DFT results

Co(CO)2(ads) → Co(CO)(ads) + CO(ads) on mixed-terminated (Co/Si) CoSi2(110) was studied in harmonic transition-state theory on RPBE//rev-vdW-DF2 (remark: no saddle was found on the path), where its log10 of the forward rate constant in s⁻¹ at 200 °C equals 11.1, its log10 of the forward rate constant in s⁻¹ at 300 °C equals 11.6, its log10 of the forward rate constant in s⁻¹ at 400 °C equals 11.9 and its base-10 logarithm of the per-site reverse rate constant in s⁻¹ at 300 °C and unit coverages equals -0.1.
Within r2SCAN+rVV10 with HSE06 band edges, Pd on W's site in 2H-WS2 [P63/mmc] (remark: less sure for a partly filled d or f shell; a charge may not be stable) is found to have a (+/0) charge transition level above the VBM of 0.08 eV, a (+/0) charge transition level below the CBM of 1.50 eV, a (-/2-) charge transition level above the VBM of 1.40 eV and a (-/2-) charge transition level below the CBM of 0.18 eV.
a freestanding (100)-oriented film of rocksalt MgO (Fm-3m, 8 cation layers thick) ((2×2) cell, 2 NH3(ads)/35 Å² on each side) was studied in r2SCAN on r2SCAN+rVV10 geometries (remark: not checked against measurements; sensitive to the arrangement of H), where its magnitude of the vacuum-level step across the film equals 0.00 eV.
The initial uptake of bis(cyclopentadienyl)dimethylhafnium after the inhibitor (dimethylamino)trimethylsilane (100 Pa; a layer with a one-molecule gap in each cell wherever it stays) on bare W(110) against amorphous Si3N4 having 4.3 NH2 and 4.3 NH sites per nm² (10 Pa precursor partial pressure) was studied in transition-state theory on rev-vdW-DF2//r2SCAN+rVV10 (no better than guessing on published processes) (remark: this method missed its lab check on sticking probabilities; first steps on ideal surfaces, not a film's selectivity; one patch of a glass that a learned potential made; the slab has a lower form; this approach missed its lab check on selectivity; uptake on W(110) may be too high), where its base-10 logarithm of the uptake rate on W(110) relative to Si3N4 at 150 °C equals 9.5 and its base-10 logarithm of the uptake rate on W(110) relative to Si3N4 at 250 °C equals 8.2.
a single Ca adatom on the Ca-terminated (311) surface of C15-Al2Ca (unreconstructed surface, lowest-energy termination) was studied in RPBE (remark: not checked against measurements; this ideal face wouldn't be stable in equilibrium), where its effective formation energy (stoichiometric bulk reference, 300 °C) equals 0.20 eV.
A Zn atom (bonded to 4 O; 2.98 Å from the defect) at interstitial H (charge -1; as a hydroxyl; nearest metals Ga at 2.5 Å, Zn at 2.5 Å, In at 2.7 Å, Zn at 3.0 Å and In at 3.1 Å) in InGaZnO4 in a low-density amorphous state at 5.24 g/cm³ was studied in r2SCAN (remark: not checked against measurements; a learned potential made the glass; it may ionize in a larger cell; metals trap two of the electrons, and in HSE06 such forms are almost never as stable as charge +1; includes a lasting rearrangement of the glass; without the cell's charged background, about 0.2 eV higher per unit of positive charge; with the core hole its sign may differ), where its initial-state ΔBE(Zn 1s) vs. the Zn mean in the defect-free film equals -0.54 eV and its initial-state Zn 1s core-level shift (CLS) from the same atom's binding energy in the pristine structure equals -0.40 eV.
Within DD-RSH-CAM, interstitial W (W_i) in hexagonal boron nitride (remark: a lower state may be missing; this method missed its lab check) is found to have a max. stable charge state q of 3 e and a lowest stable defect charge state of -1 e.
Within r2SCAN with semicore states, an O atom (bonded to 4 Zn at 1.91 to 2.14 Å) in amorphous In-Zn mixed oxide with a molar In-to-Zn ratio of 1:3 (defect-free quenched configuration #4) (remark: such values missed their lab check; a learned potential made the glass) is found to have a ¹⁷O C_Q of 3.98 MHz.